Calculated properties

DD-RSH-CAM run on trigonal Ca₂ZnO₃ (space group P-3m1, No. 164) finished: calculated minimum direct band gap = 6.280 eV